DFT results

## ordered Mg0.25Zn0.75O in Amm2, [010] axis strained uniaxially by -2%
rigid-ion Morse (force field) results
volume: 12.1 Å³/atom

## W2TiMoO8 in Cm
r²SCAN results
density: 8.002 g/cm³
mean distance to the nearest neighbour: 1.943 Å
lattice constant a: 9.654 Å
lattice constant b: 3.948 Å
lattice constant c: 7.808 Å
β of the conventional cell: 116.9 °

## Na2Li2SSe in R3m
r²SCAN results
formation energy: -1.30 eV/atom

## LiHTe in Pmc21
PBE results
formation energy: -0.41 eV/atom